Crystal  Space group  System  Functional  Result
Li5Pd  P-62m  -  vdW-DF3-opt2  atomic volume 15.7 Å³/atom
CsNiO2Rb  Cmcm  -  r2SCAN+rVV10  largest on-site spin moment 1.312 Bohr magnetons; mixing enthalpy with respect to I4/mmm Cs2NiO2 and I4/mmm Rb2NiO2 8.916 meV per atom
Ga3P2Se  Immm  -  PBEsol+U+SOC  density of states within about 0.2 eV of the Fermi energy 0.305 states/eV per atom
AlAs2Ga4Sb3  Imm2  -  DFT (PBEsol)  formation energy from the elements -0.19 eV per atom
Ta7Mo  Cmmm  -  r2SCAN meta-GGA  density of states within about 0.2 eV of the Fermi energy 1.144 states/eV per atom
Be4CdS4Se  I-4m2  -  DFT (PBEsol)  formation energy from the elements -0.91 eV per atom
Hf4InSnN2  P-6m2  -  PET-OMat-S (machine-learned potential)  atomic volume 16.9 Å³/atom
Mg5O6Zn  P-3m1  (0001) in-plane biaxial strain of +0.75%  revM11  calculated band-gap energy 11.41 eV
Te2V  R3m  -  PBEsol+SOC  magnetic moment 0.29 μ_B/atom
As2Cd  I4_122  uniaxial [001] strain of -0.8%  DFT-LDA  atomic volume 23.9 Å³/atom
KO8  I4mm  -  r2SCAN meta-GGA  atomic volume 15.1 Å³/atom
IrKS2  R3m  [0001] axis strained by +3%, remaining dimensions unchanged  MS0  strain energy 5.328 meV per atom; σ (uniaxial, tension positive) 2.923 GPa